Simulation summary

| Crystal | Symmetry | Case | Theory | Remark | Electron effective mass [m_e] |
|---|---|---|---|---|---|
| ordered Ga0.5Al0.5As | P3m1, no. 156 | - | LDA | - | 0.07 |
| S2 W1 | P63/mmc, no. 194 | applied [11-20]–[0001] shear of +4.5% | PBE+D3(BJ) | doubtful | 0.51 |
| Tl3AsS3 | R3m | +6.75% shear strain between [0001] and [11-20] | GGA-PBEsol | - | 0.32 |
| In1 O6 Pb2 Ta1 | P4/mmm, no. 123 | - | r²SCAN+rVV10 | doubtful | 0.48 |
| Ag1 Cu1 S3 Th1 | Cmcm, no. 63 | - | GGA-PBEsol | - | 1.03 |
| ordered InSe0.75S0.25 | P3m1, no. 156 | - | LDA | doubtful: the gap is so narrow that the bands may be inverted | 0.06 |
| Ba1 O6 Sr1 Ti2 | Pm, no. 6 | +2.25% strain along the [010] axis, no transverse cell relaxation | GGA-PBE | doubtful: the cells may differ in a second way, such as a distortion that only some of them made, so their differences needn't come from the stated change | 0.62 |
| CdZn2SeTe2 | Cm | - | r²SCAN | - | 0.11 |